DFT results

Measurements on PbB2O4 (phase not stated) find a density of 5.598 g/cm³ (293 K, anhydrous). PbB2O4 [Ama2] was studied in DFT (r2SCAN), where its density equals 6.99 g/cm³, its energy above competing phases equals 91 meV/atom and its cohesive energy equals 5.97 eV/atom.